| Compound | Space group | Functional | Formation energy per atom [eV per atom] |
|---|---|---|---|
| RhBi₄K₅Se₂S₈ | R-3m | r2SCAN+rVV10 | -0.92 |
| WHf₄C₄N | I4/m | r2SCAN+rVV10 | -1.01 |